Q: What does r2SCAN+rVV10 give for a surface Si atom (bonded to 4 Ni and Si, and to C of the adsorbate; 0.1 Å above the adsorbate-free surface's top heavy atom; one of 2 alike) beside intact adsorbed pyridine on bare Pnma-NiSi(010) (shortest cell edge along b) (at a coverage of 0.89/nm²) (remark: the thin slab distorts; the surface is metastable, as it has a lower form)?
A: The shortest bond length Si-Ni is 2.33 Å, the longest bond length Si-Ni is 2.51 Å, the bond length Si-Si is 2.44 Å and the bond length Si-C (to the adsorbate) is 2.04 Å.